First-principles data

With HISS+SOC, we obtain for the (001) surface of BaHfSe3 (Cmcm) (10.4 Å film) an E_vac − E_CBM of 3.2 eV.
With r²SCAN+D3(BJ), we obtain for a freestanding sheet of Pb2MgI6 (No. 12) (layer count 2) an E_vac − E_CBM of 3.4 eV.
Calculations on a freestanding sheet of PtSn2S6 (No. 148) (layer count 2) with r²SCAN+D3(BJ) yield an E_vac − E_CBM of 4.7 eV.
With HSE06, we obtain for InK4Br5(001) (No. 87) (13.1 Å thick layer) an E_vac − E_CBM of 1.2 eV.
Calculations on a freestanding sheet of MoWO6 (No. 6) (layer count 2) with r²SCAN+rVV10 (remark: doubtful) yield an E_vac − E_CBM of 8.1 eV.
Calculations on a freestanding sheet of ZrIn2I6 (No. 148) (layer count 4) with HISS yield an E_vac − E_CBM of 4.0 eV.
Calculations on the (100) surface of CsNaPo (P4/nmm) (8.0 Å film) with HSEsol yield an E_vac − E_CBM of 2.3 eV.
With HSE06, we obtain for Mg2SrAs2(10-11) (No. 164) (13.5 Å thick layer) an E_vac − E_CBM of 2.1 eV.
With r²SCAN+D3(BJ)+SOC, we obtain for SnGe3(110) (No. 122) (H-terminated 4.2 Å slab) an E_vac − E_CBM of 3.1 eV.
With PBEsol, we obtain for Ga3BN2P2(11-20) (No. 156) (8.3 Å thick layer) an E_vac − E_CBM of 4.3 eV.
Calculations on a freestanding sheet of SnZrS4 (No. 31) (layer count 2) with HLE17 yield an E_vac − E_CBM of 7.6 eV.
Calculations on HoPO4(110) (No. 141) (9.8 Å thick layer) with HSE06 yield an E_vac − E_CBM of 2.7 eV.